{"formula": "VF3", "sg": "P6/mmm, #191", "xc": "r2SCAN+U", "total magnetic moment per atom [μB/atom]": 0.00}
{"formula": "Cs2PdI2Br2", "sg": "Cmmm, #65", "xc": "r2SCAN+rVV10", "total magnetic moment per atom [μB/atom]": 0.00}
{"formula": "CsCaBi", "sg": "P4/nmm, #129", "xc": "DFT-HSE06", "calculated min. direct gap [eV]": 1.70}
{"formula": "KNbWO6", "sg": "Pmn21", "xc": "DFT-PBEsol", "ΔHf [eV/atom]": -2.42}
{"formula": "SrBeGe2S6", "sg": "P1, #1", "xc": "DFT-r2SCAN", "volume per atom [Å³/atom]": 21.9}
{"formula": "LuPaPt2", "sg": "Pmc21, #26", "xc": "DFT-r2SCAN", "ΔHf [eV/atom]": -1.22}
{"formula": "TiNi2Be3", "sg": "P6/mmm, #191", "xc": "DFT-r2SCAN", "volume per atom [Å³/atom]": 10.3}
{"formula": "K2Mg(CO3)2", "sg": "R-3m, #166", "case": "temperature: 300", "xc": "Boltzmann equation in PET-MAD, on a structure that the potential relaxed and DFT didn't", "off-diagonal fraction κOD/κL at 300 K (phonon Boltzmann transport, MLFF) [%]": 15, "proportion of heat-carrying phonon scattering due to 4-phonon interactions at 300 K (Peierls-Boltzmann equation, machine-learning force field) [%]": 33, "κ-weighted median phonon MFP (MLIP, BTE, 300 K) [nm]": 7.0, "phonon thermal conductivity along a at 300 K from the BTE with MLIP force constants [W m-1 K-1]": 3.18, "κL along b at 300 K (BTE, MLIP) [W m-1 K-1]": 3.18, "c-axis lattice thermal conductivity at 300 K from the Boltzmann transport equation with a machine-learned potential [W m-1 K-1]": 1.91}
{"formula": "Sm3CBi", "sg": "Pm-3m, #221", "xc": "DFT-PBEsol", "ΔE(f → empty bands) in the Hubbard-I limit [eV]": 5.4}
{"formula": "KCoO2", "sg": "I-42d, #122", "case": "transition: Néel", "xc": "r2SCAN linear response, Monte Carlo", "linear-response Néel temperature TN [K]": 792}
{"formula": "Mn2(NH3)S2", "sg": "P21/m, #11", "xc": "DFT-r2SCAN", "ΔHf [eV/atom]": -0.72}
{"formula": "LiNiF3", "sg": "Pnma", "xc": "DFT-r2SCAN", "ΔHf [eV/atom]": -2.60}
{"formula": "Nb2CBi2", "sg": "P-3m1, #164", "xc": "DFT-r2SCAN", "mass density [g/cm3]": 9.63, "energy above the convex hull of competing phases [meV atom⁻¹]": 34, "E_coh per atom [eV/atom]": 5.33, "density of states at the Fermi level [per eV per atom]": 0.45}
{"formula": "Nb3Au2", "sg": "I4/mmm", "xc": "DFT-PBE", "total magnetic moment per atom [μB/atom]": 0.00}
{"formula": "Cs6Cu2F9", "sg": "Cm, #8", "xc": "DFT-PBE", "ΔHf [eV/atom]": -2.28}
{"formula": "Sr3CoFeO7", "sg": "I4mm, #107", "xc": "r2SCAN+U", "ΔHf [eV/atom]": -2.25}